r²SCAN run on InAu2Sr5 (space group No. 140) finished: Au-site Vzz = -13.5 ×10²¹ V/m², asymmetry parameter of the electric field gradient at Au = 0.70, magnitude of the Au quadrupole coupling constant = 178 MHz, highest zero-field quadrupole resonance frequency of the Au nuclei = 95.9 MHz
r²SCAN run on RhPdPt2 (space group R-3m) finished: Pt-site Vzz = 2.54 ×10²¹ V/m², asymmetry parameter of the electric field gradient at Pt = 0.00